At the r²SCAN+rVV10 level, In$_6$S$_2$Se$_3$ (R$\bar{3}$m, #166) shows a net magnetic moment of 0.00 μB/atom.
At the a photodiode's simulation (drift-diffusion from r²SCAN and HSE06, with an input set by hand) level, ilmenite CdO$_3$Sn (wavelength: 405, thickness: 400, diameter: 20, bias: 0.8, gap: HSE06, bands: semilocal, shift: 0.08) (remark: with an input set by hand) shows a photodiode bandwidth of 5.63 GHz, a quantum efficiency at 405 nm of 6 %, a bandwidth-efficiency product of 0.34 GHz and a saturation current density of 2330.7 A/cm².
At the r²SCAN+rVV10 level, ISbSe (001) (Pnma, #62) shows a surface energy of 0.27 J/m2.
At the r²SCAN+rVV10 level, intermetallic PrRhIn$_4$ (Cmcm, #63) (remark: 4f levels left out) shows a calculated band gap of 0.00 eV.
At the r²SCAN+rVV10 level, the palladium telluride Pd$_{20}$Te$_7$ (R$\bar{3}$, #148) shows a calculated band gap of 0.00 eV.
At the r2SCAN meta-GGA level, quaternary Heusler VFeCoAl (F-43m) shows a bulk modulus of 181 GPa.
At the r²SCAN+rVV10 level, the scandium titanium oxide Sc$_2$Ti$_2$O$_7$ (Fd$\bar{3}$m, #227) shows a formation energy of -3.55 eV/atom.
At the r2SCAN meta-GGA level, Cd$_2$GeS$_4$ (100) (I$\bar{4}$2m, #121) shows a surface energy of 0.38 J/m2.
According to an optimally tuned hybrid (PBE-based), I-Cu2WS4 (I-42m) has a tuned share of exact exchange at short range of 21.5 % and a spread of the Wannier function that it's tuned on of 2.38 Å².
According to r²SCAN, from the optical spectrum, intermetallic ScZr (P$\bar{6}$m2, #187) has a plasma energy of the free electrons of 3.35 eV.
At the HSE06 hybrid DFT level, Dy3CrO6 (R-3) (remark: 4f levels left out) shows a calculated band gap of 4.81 eV.
At the r²SCAN with independent particles and HSE06's gap, at long wavelengths level, thortveitite (O$_7$Sc$_2$Si$_2$) (C2/m, #12) (gap: HSE06, wavelength: 589, thickness: 500) shows a long-wave refractive index by independent particles of 1.76 and a long-wave birefringence by independent particles of 0.059. Experiment gives it a refractive index of 1.793 (thortveitite, single crystal, at 589 nm, middle principal value).